crystal & symmetry & system & functional & remark & result \\
\hline
RbKSe₅ (rubidium potassium selenide) & Cm & (010) face, 16.8 Å film & HISS & doubtful: it includes the strain energy of another functional's geometry & specific surface energy 0.16 J/m2 \\
VPt₃SSe₇ & Pm & - & HISS & - & largest atomic spin magnetic moment 1.870 μB \\
Ba₂Si (dibarium silicide) & Pnma & (001) face, 5.0 Å film & vdW-DF3-opt1 & - & specific surface energy 0.44 J/m2 \\
Ca-Mg-Zn-Al compound CaMgZn₂Al & I4̄m2 & (100) face, 10.5 Å film & DFT-LDA & - & DOS near EF (about ±0.2 eV) 0.563 states/eV per atom \\
Mg-Pd-In compound Mg₃Pd₃In & R3̄m & - & vdW-DF3-opt1 & - & DOS near EF (about ±0.4 eV) 0.358 states/eV per atom \\
MoInO₄ (molybdenum indium oxide) & P2₁/c & - & BLYP & doubtful: it includes the strain energy of another functional's geometry & E_f -1.79 eV per atom \\
orthorhombic lanthanum scandium oxide & - & Hf at the Sc position, 1 in 8 & HSE06 hybrid DFT & - & substitutional energy 2.44 eV \\
La₂CuZnSi₂ (lanthanum copper zinc silicide) & P6̄m2 & - & r2SCAN meta-GGA & - & cell length a 4.194 Å; lattice constant c 8.697 Å; density ρ 5.802 g/cm³; average nearest-neighbor distance 2.681 Å; minimum atomic pair distance r_min 2.421 Å \\
Ta₄TiC₅ (tantalum titanium carbide) & R3̄m & - & N12 & - & DOS near EF (about ±0.4 eV) 0.314 states/eV per atom \\
Ca-Pd compound CaPd₇ & Fm3̄m & Co at the Pd position (next to 12 Pd), 1 in 28 & r²SCAN+rVV10 & doubtful & spin polarization near EF -22.45 %; net μ_spin per cell 7.322 μB \\
ordered SrMgSi₀.₅Ge₀.₅ & P4mm & Pb at the Mg position, 1 in 8 & GGA-PBEsol & - & substitutional energy 1.08 eV \\
CdIn₂GeAs₄ & I4̄2m & - & MACE-MPA-0+D3(BJ) (machine-learned potential) & - & min. optical phonon freq. at Γ (imag. as negative) 41.56 cm-1 \\
La₄In₂O (lanthanum indium oxide) & I4/mmm & - & GGA-PBEsol & - & elastic stiffness coefficient c33 67.20 GPa; elastic stiffness coefficient c44 7.52 GPa; ν (Hill average) 0.360; isotropic aggregate VP 3.484 km s⁻¹; S-wave velocity of the polycrystalline material 1.631 km s⁻¹; θD from the mean sound velocity 178.4 K \\
BaAuAl₂Ge (barium gold aluminum germanide) & I4mm & (100) face, 11.1 Å film & HSE06 hybrid DFT & - & calculated energy band gap 0.00 eV \\
FePdNi4 & C2/m & (100) surface, 15.1 Å film & r2SCAN meta-GGA & - & specific surface energy 2.38 J/m2 \\
ordered W₀.₂Mo₀.₈SSe & Cm & 2D sheet, 1 layer & r²SCAN+D3(BJ) & - & cleaving energy 0.43 J/m2 \\
Mg-Al compound MgAl₂ & Fddd & Ge at the Al position (next to 8 Al and 4 Mg), 1 in 16 & r2SCAN meta-GGA & - & DOS near EF (about ±0.4 eV) 0.393 states/eV per atom \\
Ag₂CdSiSSe₃ & Cm & - & HSE06 hybrid DFT & - & cell length a 8.106 Å; lattice parameter b 8.211 Å; lattice constant c 7.223 Å; density ρ 5.189 g/cm³; average nearest-neighbor distance 2.356 Å; β angle of the conventional unit cell 123.7 ° \\
2H-WS2 & P63/mmc & Sn substituting for S, 1 in 16 & OFR2 & doubtful: it includes the strain energy of another functional's geometry & substitutional energy 3.50 eV \\
Mg-In compound MgIn₂ & C2/c & (001) face, 13.7 Å film & HSE06 hybrid DFT & - & E_vac − EF 3.94 eV \\
Mg-Co-Ni-Au compound Mg₆CoNiAu₄ & I4/mmm & - & r2SCAN meta-GGA & doubtful: the cell and its end members may not have kept one structure & energy of mixing ΔE_mix (reference states: Mg₃NiAu₂ and Mg₃CoAu₂, both in space group P4/mmm) -34.50 meV/atom \\
Y-Zr-Rh compound Y₂ZrRh₃ & P3̄m1 & (101̄0) face, 4.1 Å film & PET-OMat-S (machine-learned potential) & - & specific surface energy 1.31 J/m2 \\
SrAsP₂ & P1̄ & - & OFR2 & - & average volume per atom 23.1 Å^3/atom \\
Pd3AuSn2Sb6 & R-3 & - & HSE06 hybrid DFT & - & DOS near EF (about ±0.4 eV) 0.374 states/eV per atom \\